Simulation summary

Pb2HfZrO6 (space group P4/mmm) by WC (remark: doubtful: it includes the strain energy of another functional's geometry) -> formation energy -2.50 eV per atom
mercury telluride (space group F-43m), uniaxial [001] strain of +2.4% by PBE+D3(BJ) -> lowest optical phonon frequency at Γ (imaginary shown as negative) 107.2 1/cm
Cd6MgSeTe6 (space group Cm) by PET-OMAD-S (machine-learned potential) -> bulk modulus B_0 40 GPa
Zn2GeSiN4 (space group P2_1) by GGA-PBE -> effective mass of electrons 0.27 m_0
L12 VIr3, using the VPt3 cell parameters by revPBE -> electronic DOS in a window of about ±0.2 eV centered on the Fermi energy 0.635 states/eV per atom, Fermi velocity averaged over the Fermi surface 4.225 10⁵ m/s
gallium telluride, 2D slab, uniaxially strained in-plane by +2%, normal to a shortest lattice vector by PBEsol+D3(BJ) -> computed bandgap energy 1.54 eV
La3FeAl2O9 (space group Cmmm), (001) biaxial strain, ε = +1.5% by MACE-MPA-0 (machine-learned potential) -> volume per atom 11.7 Å3/atom
Ti3Ta2Nb2N7 (space group R3m) by GGA-PBE -> electronic DOS in a window of about ±0.4 eV centered on the Fermi energy 0.437 states/eV per atom
ordered Cd0.5Zn0.5Te (space group P3m1), (0001) biaxial strain, ε = -1.6% by bond-order (force field) -> lowest optical phonon frequency at Γ (imaginary shown as negative) 61.50 1/cm
YAu2 (space group I4/mmm), using the ScAu2 cell parameters by GGA-PBEsol -> ρ_0λ within the basal plane 14.43 10⁻¹⁶ Ω m², (ρλ)_c 13.97 10⁻¹⁶ Ω m²
W2Mo2STe7 (space group Pm), +1% uniaxial strain along [100] by rev-vdW-DF2 -> effective mass of electrons 0.60 m_0
VFeB (space group P-62m) by MACE-MPA-0 (machine-learned potential) -> shear modulus (VRH average) 131.8 GPa, Hill Young's modulus E_H 329.2 GPa, single-crystal elastic constant C11 415.7 GPa, single-crystal elastic constant C12 129.1 GPa, single-crystal elastic constant C13 155.9 GPa, single-crystal elastic constant C33 277.1 GPa
AlB2N3 (space group R32) by rVV10 -> effective mass of electrons 0.88 m_0
Ge9SnSi2 (space group Cm), +3% uniaxial strain along [010] by GFN1-xTB (tight binding) -> volume per atom 24.7 Å3/atom
CuO (space group P63/mmc), at 3 GPa by PBE+D3(BJ) (remark: doubtful) -> electronic DOS in a window of about ±0.4 eV centered on the Fermi energy 0.942 states/eV per atom
Hf2Zr3S10, sheet, +1.2% biaxial strain in its plane by r²SCAN -> E(ε) − E(0) 3.640 meV/atom, mean in-plane stress (σ_xx + σ_yy)/2 (negative in compression) 1.177 N/m